DFT results

Q: What does r²SCAN give for FeMn2Ba3O9 [P3m1] (+0.75% biaxial strain in the (0001) plane)?
A: The volume is 12.4 Å³/atom.

Task: estimate the r²SCAN result for WO3 [Pbcn] (remark: doubtful).
Answer: hole mass (harmonic mean over directions) 1.940 m_e

Task: estimate the PET-OMAD-S (machine-learned potential) result for ZnCd4S4Te [Imm2] (remark: without LO-TO splitting).
Answer: top optical phonon 283 cm-1

Task: estimate the PET-OMat-S (machine-learned potential) result for MgPb4Se3Te2 [R-3m].
Answer: energy of formation -0.59 eV/atom